initially clean, siloxane-terminated α-quartz SiO₂(0001) with 7.0 O/nm² replaced by Cl (2 Cl per O), reaction O(surface) + Cl2(g) → 2 Cl(surface) + 1/2 O2(g), surface unit cell of 1.44 nm² by r2SCAN+rVV10 (remark: not checked against measurements; a rebuilt layer, which a real surface needn't reach) => mean energy change of the reaction on going from zero to this coverage 0.69 eV
initially bare (101̄0) surface of wurtzite ZnO after O→S exchange of 1.5 per nm², reaction O(surface) + 1/2 S2(g) → S(surface) + 1/2 O2(g), surface unit cell of 1.34 nm² by r2SCAN+rVV10 (remark: not checked against measurements) => mean energy change of the reaction on going from zero to this coverage 0.45 eV
formerly bare AlN(101̄0) after exchanging 2.2 N per nm² for Br at 3 Br per N, reaction N(surface) + 3/2 Br2(g) → 3 Br(surface) + 1/2 N2(g), surface unit cell of 0.93 nm² by RPBE//r2SCAN+rVV10 (remark: not checked against measurements) => mean energy change of the reaction on going from zero to this coverage -4.19 eV
initially clean Cu(111) after adsorption of 9.1 I atoms per nm², reaction 1/2 I2(g) → I(surface), surface unit cell of 0.66 nm² by rev-vdW-DF2//r2SCAN+rVV10 (remark: r2SCAN+rVV10 missed its lab check; a rebuilt layer, which a real surface needn't reach) => mean energy change of the reaction on going from zero to this coverage -1.14 eV, mean reaction energy between 6.1 nm⁻² and this coverage 0.04 eV